First-principles data

Compound, Space group, Case, Functional, "mh* (G0W0, lightest direction) [m_0]", Hole mass mh at the G_0W_0 level (max. over directions) [m_0], Assured G0W0 hole DOS effective mass [m_0], G0W0 Fermi surface complexity factor for holes, Assured p-type complexity factor calculated with G0W0
orthorhombic SrLa2O4, No. 64, "start: r²SCAN, carriers: holes", G0W0 from r²SCAN, 1.77, 2.08, 1.72, 0.8, 0.8